Simulation summary

Co2Ag2CuRh (C2/m); GGA-PBEsol; mass per unit volume: 10.30 g/cc; mean nearest-neighbor separation: 2.517 Å; lattice constant a: 9.278 Å; length of lattice vector b: 5.363 Å; length of lattice vector c: 7.857 Å; conventional unit cell angle β: 124.4 degrees
Ti2Sn2S5Se3 (P3m1), with the lattice vectors of Hf2Sn2S5Se3; HSE06+D3; mean nearest-neighbor separation: 2.545 Å; Ti-site bond length averaged over the 6 nearest neighbours: 2.529 Å
RaPtCl6 (R-3m); BEEF-vdW; minimum optical phonon frequency ω_min at the Γ point (imaginary modes negative): -34.40 1/cm
C5H7N11O6 (P-1), at 0.5 GPa; r2SCAN+D3(BJ); minimum optical phonon frequency ω_min at the Γ point (imaginary modes negative): 39.58 1/cm
SO3 (P6322); HSE; computed lowest direct band-gap energy E_dir: 0.903 eV
Ga3In4As4Sb3 (R3m), -1% (0001) biaxial strain; MACE-MPA-0 (machine-learned potential); strain energy: 1.917 meV per atom; average of the two in-plane principal stresses (tension taken as positive): -1.047 GPa
Mn3Fe2Ni2 (Imm2); GGA-PBEsol (remark: doubtful); ΔHf: 0.00 eV/atom
SrLa2HfO6 (R-3); MACE-MPA-0+D3(BJ) (machine-learned potential); bulk modulus: 94 GPa